| compound | symmetry | method | magnetization M [Bohr magnetons per atom] |
|---|---|---|---|
| CsScHf3Zr8N16 | P-3m1 | r²SCAN | 0.00 |